Crystal & Symmetry & Functional & Incompressibility [GPa] \\
\hline
IrAl & Pm-3m & r2SCAN meta-GGA & 250 \\
NbAl$_{3}$ & I4/mmm & r2SCAN meta-GGA & 136 \\